| compound | symmetry | theory | mean linear thermal expansion at 300 K by PBEsol [10⁻⁶/K] | mean linear thermal expansion from 300 to 1000 K by PBEsol [10⁻⁶/K] | mean Grüneisen parameter at 300 K by PBEsol | thermal pressure coefficient at 300 K by PBEsol [MPa/K] |
|---|---|---|---|---|---|---|
| ThNd₂N₃ | I4/mmm | PBEsol, quasi-harmonic to first order | 7.4 | 8.1 | 1.63 | 3.59 |